r²SCAN run on cubic AlSb (F-43m, no. 216), Ge_Al at the Sb core of the 30° Shockley partial dislocation, Burgers vector 1/6⟨112⟩, line along ⟨110⟩, glide plane (111), core structure: glide set, with its core atoms paired along the line, one defect per 17.5 Å of line (remark: this method missed its lab check in Si; the core shifts or is rebuilt, so it depends on the defects' spacing; includes the potential of a charged line, which depends on the cell) finished: E_b to the dislocation (E_b > 0 attractive), E_F − E_VBM = 0.14 eV = 0.02 eV, E_b to the dislocation (E_b > 0 attractive), E_F − E_VBM = 0.78 eV = 0.45 eV
r2SCAN+rVV10 run on (10-10) α-quartz SiO2 bearing 7.6 vicinal OH groups per nm², etch step (*O)2SiF2 + HF(g) + NH3(g) → (*O)SiF3 + *OH + NH3(g) (HF breaking the Si-O back bond, with NH3 as the proton's relay; once the site has reacted with 1 HF), simulation cell of 1.31 nm² (remark: this method missed its lab check on barriers; a better way to the gas may need less; a lower path may exist; a proton is already shared or passed in the adsorbed state) finished: overall barrier height (greatest energy of any state above any preceding one, desorption steps included) = 1.62 eV
harmonic transition-state theory on optB88-vdW//rev-vdW-DF2 run on reaction AlCl3* → AlCl2* + Cl* on Al-terminated γ-TiAl(110) precovered with 4.4 N(CH3)2 per nm², in-plane cell area 1.37 nm² (remark: the same calculation in rev-vdW-DF2 missed its lab check on clean surfaces' barriers; the surface itself rearranges; the layer rearranges into a higher form than its reference, and a lower one may exist; the saddle has no imaginary mode on a rigid slab; may be too fast, as any rise to the separated fragments isn't counted) finished: log10(k_1/s⁻¹), forward step, T = 200 °C = 7.5, log10(k_1/s⁻¹), forward step, T = 300 °C = 8.3, log10(k_1/s⁻¹), forward step, T = 400 °C = 8.9
HSE06 on r2SCAN+rVV10 geometries run on Ba/Ta co-doped orthorhombic Pbcn Hf0.5Zr0.5O2 with 6.25% Ba and 12.5% Ta on the cation sites, zero stress, one Hf13Zr13Ta4Ba2O64 special quasirandom structure (SQS) (remark: not checked against measurements) finished: ΔE relative to the polar Pca2_1 phase = -48.0 meV per formula unit
rev-vdW-DF2 run on adsorbed WOCl4 on tetragonal WSi2(112) (Si termination, 12.1 O/nm² preadsorbed), in-plane cell area 1.24 nm² (remark: this method missed its lab check on clean surfaces; the surface itself rearranges; it may split as it lands; an adsorbed state may be short-lived; may include a further rebuilding of the surface; the clean surface was searched harder than the layer; it binds differently on the clean surface) finished: change in adsorption energy relative to the clean surface (positive = weaker binding) = 1.01 eV
harmonic transition-state theory on RPBE//rev-vdW-DF2 run on BH3* dissociating to BH2* + H* on Ru(10-15) at 2.4 Me-amd/nm², 1.69 nm² cell, Me-amd: N,N'-dimethylacetamidinate finished: log10(k_1/s⁻¹), forward step, T = 200 °C = 13.0, log10(k_1/s⁻¹), forward step, T = 300 °C = 13.1, log10(k_1/s⁻¹), forward step, T = 400 °C = 13.1, log10 of the backward rate constant in site⁻¹ s⁻¹ at 300 °C and unit coverages = 12.3
transition-state theory on RPBE with r2SCAN+rVV10's prefactor run on stepped Pt(100) surface with a single Mg adatom at a close-packed step (remark: the same calculation in r2SCAN+rVV10 missed its lab check on barriers) finished: terrace diffusion hop rate per path at 25 °C = 4.1 s⁻¹, terrace diffusion hop rate per path at 100 °C = 1100 s⁻¹, terrace diffusion hop rate per path at 250 °C = 670000 s⁻¹, terrace diffusion hop rate per path at 400 °C = 2.3e+07 s⁻¹
DD-r2SCAN run on ZnO, Cu–vacancy defect pair (Cu_Zn–V_O), total magnetic moment 0 μB for q = +1 and 1 μB for q = 0 (remark: a lower electronic state was found; one charge is never the lowest (negative U); one vibration describes it poorly; such barriers missed their lab check, and real ones can be far lower) finished: classical hole capture barrier at charge 0 from the configuration coordinate diagram = 0.00 eV
r2SCAN+rVV10 run on 4H-SiC(000-1):H (1 ML, one H per top C atom), etch step (*Si)3CH + OH(g) → (*Si)3C• + H2O(g) (OH• taking H), surface area of 0.98 nm² per cell (remark: on the hexagonally stacked one of this polytype's two terraces; the gas has taken charge in one state, which semilocal DFT tends to put too low) finished: ZPE contribution to the adsorption energy of the unreacted adsorbed state = 0.03 eV
LAK on r2SCAN geometries run on amorphous oxide of In and Ga in the atomic ratio 1:5, In atom (bonded to 5 O; to 6 O without the defect; 3.62 Å from the defect) at an O vacancy holding one H (charge -1; as H on metal; the missing O was bonded to 1 In and 2 Ga; nearest metals Ga at 1.3 Å, Ga at 2.0 Å, In at 2.2 Å, Ga at 3.5 Å and Ga at 3.6 Å) (remark: such values missed their lab check, which had only other elements; a learned potential made the glass; metals trap two of the electrons, and in HSE06 such forms are almost never as stable as charge +1) finished: indium-115 quadrupolar coupling C_Q = -223 MHz
harmonic transition-state theory on RPBE//rev-vdW-DF2 run on reaction Rh(EtCp)(cod)* → Rh(cyclo[CCH2CH2CHCHCH2CH2CH])(EtCp)* + H* on Rh(211) precovered with 7.9 O per nm², 1.78 nm² cell, cod: 1,5-cyclooctadiene (remark: the layer rearranges into a higher form than its reference, and a lower one may exist; may be too fast, as any rise to the separated fragments isn't counted; the reactant is unbound in this method, so this means little) finished: log10(k_1/s⁻¹), forward step, T = 200 °C = -9.0, log10(k_1/s⁻¹), forward step, T = 300 °C = -5.3, log10(k_1/s⁻¹), forward step, T = 400 °C = -2.7
HSE06 on r2SCAN geometries run on amorphous phase of In-Ga-Zn-O with 1:2:1 cation stoichiometry, O atom (bonded to 1 In, 1 Ga and 1 Zn; 2.28 Å from the defect) at an O vacancy with one H 3.9 Å away (charge -1; as H on metal; the missing O was bonded to 2 Ga and 1 Zn; the metals nearest to the vacant site are Ga at 1.3 Å, Ga at 2.1 Å, In at 2.1 Å, Ga at 3.3 Å and Ga at 3.4 Å) (remark: such values missed their lab check; a learned potential made the glass; metals trap two of the electrons, and in HSE06 such forms are almost never as stable as charge +1) finished: C_Q(¹⁷O) = 6.61 MHz
rev-vdW-DF2 run on the reaction Ta(NH3)(Cp)* → Ta(NH2)(Cp)* + H* on N-terminated ε-TaN(10-11) (remark: this method missed its lab check; the barrier may be far too high, as the path may not begin at the reactant's lowest pose) finished: forward activation barrier from the adsorbed reactant = 0.88 eV
LAK on r2SCAN geometries run on amorphous phase of In-Ga-Zn-O with 5:1:3 cation stoichiometry, O atom (bonded to 1 In, 2 Ga and 1 Zn at 1.90 to 2.25 Å), quenched structure 6, no defects (remark: such values missed their lab check; a learned potential made the glass) finished: C_Q(¹⁷O) = 1.46 MHz
RPBE//rev-vdW-DF2 run on atomic Cl adsorbed on Si-terminated tetragonal MoSi2(112) precovered with 2.4 (CH3)3CN per nm², 1.65 nm² cell (remark: the same calculation in rev-vdW-DF2 missed its lab check on clean surfaces; the clean surface's cell may differ in width) finished: change in adsorption energy relative to the clean surface (positive = weaker binding) = 0.30 eV
HSE06 on r2SCAN geometries run on amorphous oxide of Ga and Zn in the atomic ratio 1:2, Zn atom (bonded to 3 O; to 4 O without the defect; 3.92 Å from the defect) at interstitial H (charge -1; as a hydroxyl; nearest metals Zn at 2.4 Å, Zn at 2.4 Å, Zn at 2.7 Å, Zn at 2.9 Å and Ga at 3.3 Å) (remark: such values missed their lab check; a learned potential made the glass; metals trap two of the electrons, and in HSE06 such forms are almost never as stable as charge +1; includes a lasting rearrangement of the glass) finished: electric quadrupole interaction constant C_Q(⁶⁷Zn) = 34.6 MHz
RPBE on r2SCAN geometries run on an extra B atom in amorphous WSi2, relaxed from the largest voids, mean over sites (remark: the same calculation in r2SCAN missed its lab check; a learned potential made the glass; other atoms move most in some hops; single hops understate the barrier to diffusion) finished: lowest single-hop migration barrier = 0.86 eV, dissolution energy at the saddle point of the lowest-barrier hop, relative to bulk B = 1.26 eV
r2SCAN+rVV10 run on Al(100) + 9.4 I/nm² (adsorbed on the bare surface), reaction 1/2 I2(g) → I(surface), surface area of 1.27 nm² per cell (remark: this method missed its lab check; a rebuilt layer, which a real surface needn't reach) finished: mean differential reaction energy over the range from zero to this coverage = -1.45 eV, coverage-averaged reaction energy, 6.3 nm⁻² → this coverage = -1.18 eV
GGA-PBEsol run on uncovered (110) face of molybdenum, band of the symmetric C-H stretch of CH3 bonded to N (one mode per cell) at the reacting site after the step SiMe3(NMe2) → SiMe3* + NMe2*, in-plane cell area of 1.1 nm² (remark: the product may have lower forms) finished: average interatomic distance in the bonds that stretch = 1.118 Å
PBE0-D3(BJ)//ωB97X-D3(BJ) run on gas-phase reaction between MoOCl3 and HI yielding the addition product Mo(OH)Cl3I (remark: not checked against measurements) finished: molar reaction enthalpy Δ_rH at T = 298 K = -12.4 kJ/mol
r2SCAN+rVV10 with HSE06 band edges + a polaron self-interaction correction run on tetragonal ordered AlSb0.5As0.5 (P-4m2, no. 115), Zr substituting for Al (Zr_Al), ordered alloy (remark: this method missed its lab check on levels) finished: E_ZPL (hole capture, initial charge 0) = 0.98 eV, Franck–Condon shift for hole capture at charge 0 = 0.13 eV, average vibrational quantum for hole capture by a center of charge 0 = 29 meV, Huang–Rhys factor (lower bound) for hole capture in the 0 charge state = 4.6, classical barrier for nonradiative hole capture in charge state 0 = 1.32 eV, FWHM at 300 K of the luminescence from hole capture by a centre of charge 0 = 0.21 eV
HSE06 on r2SCAN geometries run on amorphous oxide of In and Ga in the atomic ratio 2:1, O atom (bonded to 4 In; 3.21 Å from the defect) at interstitial H (charge -1; as a hydroxyl; nearest metals In at 2.4 Å, In at 2.5 Å, In at 2.5 Å, In at 2.9 Å and Ga at 3.2 Å) (remark: such values missed their lab check; a learned potential made the glass; it may ionize in a larger cell; metals trap two of the electrons, and in HSE06 such forms are almost never as stable as charge +1; includes a lasting rearrangement of the glass; the sign means little, as η is near 1) finished: C_Q(¹⁷O) = -2.29 MHz
r²SCAN run on amorphous phase of In-Ga-Zn-O with 5:1:6 cation stoichiometry, Ga atom (bonded to 5 O; 3.65 Å from the defect) at an O vacancy (charge +2; the missing O was bonded to 2 In and 2 Zn; nearest metals Zn at 2.2 Å, In at 2.2 Å, Zn at 2.6 Å, In at 2.6 Å and Ga at 3.3 Å) (remark: not checked against measurements; a learned potential made the glass; without the cell's charged background, about 0.2 eV higher per unit of positive charge; with the core hole its sign may differ) finished: Ga 1s BE shift (initial state only) vs. mean Ga BE of the defect-free film = -0.20 eV, initial-state ΔBE(Ga 1s) vs. the same atom without the defect = 0.14 eV
r2SCAN+rVV10 run on a 6-atom Nb cluster on Cu(100), lowest heaped or upright form finished: shortest Nb-Nb distance in the cluster = 2.27 Å, nearest-neighbor distance to a surface Cu atom = 2.49 Å, Q_Bader of the cluster = 1.89 e, Σm_Hirshfeld over the cluster atoms (spin only) = 0.1 Bohr magnetons, E_adh, frozen free-cluster reference (positive = bound) = 13.06 eV
ωB97M-V/C-PCM//B3LYP-D4 with no outer waters run on formation of [In(C5H8NO2)(H2O)4]²⁺ and 2 H2O from [In(H2O)6]³⁺ and C5H8NO2⁻ in aqueous solution, ligand, in any protonation state: L-prolinate (remark: the same calculation in ωB97M-V/SMD missed its lab check) finished: log10 of the stability constant at 25 °C = 27.5
HSE run on zinc-blende InP (F-43m), O on P's site next to a vacancy of In, charge -1, spin 1/2, about Cs symmetry, nucleus: P with 3 In at 2.51 to 2.53 Å, 3.98 Å from the atom with the most spin, mean of 2 alike (remark: the isotropic part lacks core polarization) finished: ³¹P HFC A_xx (principal value of smallest magnitude) = 60.0 MHz, intermediate-magnitude principal value of the ³¹P hyperfine tensor = 60.7 MHz, ³¹P principal hyperfine coupling constant (largest in magnitude) = 83.1 MHz
r2SCAN+rVV10 run on GeSe with an amorphous structure, reaction Ge-Ge + H2O → Ge-OH + H-Ge of one molecule with one Ge-Ge bond, at one 2.59 Å bond picked for a low transition state and for a low product, with the attacked Ge bonded to 2 Se and 1 Ge, and the leaving Ge to 3 Se and 1 Ge at angles of 107°, 116° and 122° to the bond, in the product (remark: a learned potential made the glass) finished: attacked-Ge Bader charge = 0.98 e, partial charge (Bader) on the leaving Ge = 1.07 e, net Bader charge on the reacting molecule's O = -1.25 e, atoms-in-molecules (AIM) net charge of the transferred hydrogen = -0.25 e
r²SCAN run on amorphous phase of In-Ga-Zn-O with 3:2:1 cation stoichiometry, In atom (bonded to 5 O; to 6 O without the defect; 2.07 Å from the defect) at an O vacancy (charge 0; the missing O was bonded to 4 In; nearest metals In at 1.7 Å, In at 2.1 Å, In at 2.1 Å, In at 2.3 Å and Ga at 3.3 Å) (remark: not checked against measurements; a learned potential made the glass; with the core hole its sign may differ) finished: In 1s BE shift (initial state only) vs. mean In BE of the defect-free film = 0.46 eV, initial-state ΔBE(In 1s) vs. the same atom without the defect = 0.44 eV
GGA-PBEsol run on bare Si(001) slab with the (2×1) reconstruction, band of the Ge-Si stretch of SiH bonded to two Cl and Ge (one mode per cell) at the reacting site after the step SiH2Cl2(g) → SiHCl2* + H* (at neighbouring atoms of two dimers in one row (bare Ge and bare Ge)), in-plane cell area of 2.4 nm² (remark: not checked against measurements; the product may have lower forms; rough, from few k-points) finished: absolute IR intensity A per cell (E ∥ surface, both directions summed) = 5.0 km/mol
r2SCAN+rVV10 run on zinc-blende ZnS(110), with one H2S for each top Zn, a third of them split into SH and H, band of the symmetric Hf-Cl stretch of Cl bonded to Hf (mixed with the Zn-S stretch of SH bonded to Hf and Zn; one mode per cell) at the reacting site after the step S-H* + HfCl4 → S-HfCl3* + HCl, 1.2 nm² cell (remark: not checked against measurements; the product may have lower forms) finished: out-of-plane IR intensity per cell = 4.2 km/mol
binary-encounter-Bethe (BEB) theory on G0W0 levels//ωB97X-D3(BJ) run on gaseous W(vtms)(CO)4, name: tetracarbonyl(vinyltrimethylsilane)tungsten (remark: not checked against measurements) finished: electron-impact ionization rate constant (Maxwellian EEDF, T_e = 2 eV) = 1.7e-15 m³/s, electron-impact ionization rate constant (Maxwellian EEDF, T_e = 3 eV) = 1e-14 m³/s, electron-impact ionization rate constant (Maxwellian EEDF, T_e = 5 eV) = 5.5e-14 m³/s, electron-impact ionization rate constant (Maxwellian EEDF, T_e = 10 eV) = 2.6e-13 m³/s
PW6B95-D3(BJ)//ωB97X-D3(BJ) run on protonolysis reaction TaCl5(g) + CH3CH2OH(g) → Ta(CH3CH2O)Cl4(g) + HCl(g) (remark: the same calculation in ωB97M-V missed its lab check on transition metals' reaction enthalpies) finished: molar reaction enthalpy Δ_rH at T = 298 K = -35.1 kJ/mol